Pt$_5$Cu$_7$ [C2/m, no. 12] by PET-OMat-S (machine-learned potential) → enthalpy of formation -0.12 eV atom⁻¹
BaAgAsTe3 [P21/m], (110) surface, 3.9 Å film by DFT-r2SCAN → IP 4.91 eV